First-principles data

Crystal & Space group & Case & Functional & Remark & Result \\
\hline
nickel ditelluride & P$\bar{3}$m1 & lattice fixed to that of PdTe$_{2}$ & DFT-PBEsol & doubtful & Drude plasma energy (mean over directions) 4.813 eV; Drude plasma energy (in the basal plane) 4.986 eV; resistivity times mean free path, ρλ (mean over directions) 13.97 10⁻¹⁶ Ω m²; resistivity times mean free path, ρλ (in the basal plane) 13.21 10⁻¹⁶ Ω m² \\
titanium dicarbide & P6/mmm & - & DFT-PBE & doubtful & Drude plasma energy (mean over directions) 5.719 eV; Drude plasma energy (in the basal plane) 6.092 eV; Drude plasma energy (along c) 4.890 eV \\
beta-CuPd & - & - & DFT-PBE & - & Drude plasma energy (mean over directions) 5.688 eV; resistivity times mean free path, ρλ (mean over directions) 9.530 10⁻¹⁶ Ω m²; Poisson's ratio (Hill average) 0.367 \\